Calculated properties

Crystal, Case, Theory, Remark, Result
amorphous In-Ga mixed oxide with a molar In-to-Ga ratio of 2:1, "O atom (bonded to 4 In; 2.55 Å from the defect) at interstitial H (charge -1; as H on metal; nearest metals In at 1.8 Å, In at 2.0 Å, In at 3.0 Å, In at 3.4 Å and Ga at 3.5 Å)", LAK on r2SCAN geometries, such values missed their lab check; a learned potential made the glass; usually not the lowest form at this charge; includes a lasting rearrangement of the glass, quadrupole coupling C_Q of ¹⁷O 1.63 MHz
amorphous In-Ga-Zn-O (In:Ga:Zn = 3:2:1), "O atom (bonded to 2 In and 1 Ga; 3.47 Å from the defect) at an O vacancy (charge 0; the missing O was bonded to 1 In, 1 Ga and 2 Zn; nearest metals Ga at 1.7 Å, Zn at 2.0 Å, In at 2.4 Å, Zn at 2.5 Å and Ga at 3.2 Å)", DFT (r2SCAN), such values missed their lab check; a learned potential made the glass, quadrupole coupling C_Q of ¹⁷O 3.56 MHz; field-gradient asymmetry η 0.50